- the reaction CHC* → C2* + H* on Mo(111): optB88-vdW//rev-vdW-DF2 (remark: the same calculation in rev-vdW-DF2 missed its lab check) activation barrier from the adsorbed reactant 0.48 eV
- CH₃CH₂CHC* dissociation to CH₃CHCHC* + H* at the (101̄5) surface of ruthenium: rev-vdW-DF2 (remark: this method missed its lab check) activation barrier from the adsorbed reactant 0.08 eV